Q: What does r²SCAN+rVV10 give for cubic ZrIr3(110)/orthorhombic Ta5B6(010)?
A: The shortest distance across is 1.90 Å.

Task: estimate the r2SCAN result for the a-Al2O3–largely disordered Ca3Nb interface, with 4.5 O/nm² at the interface (remark: a learned potential made the glass; this method failed its lab check).
Answer: effective work function 3.268 eV

Q: What does a dielectric-dependent hybrid with spin–orbit coupling give for the PbSn0.5Ti0.5O3/KTaO3 heterojunction, (001) orientation, at the in-plane lattice constant of KTaO3 (remark: this method failed a lab check: barrier for electrons)?
A: The electron barrier from the first layer into the second is -0.304 eV.

Task: estimate the r2SCAN result for the a-ZrO2–crystalline Ti3ZrN4 interface (remark: a learned potential made the glass; this method failed its lab check).
Answer: effective work function 3.815 eV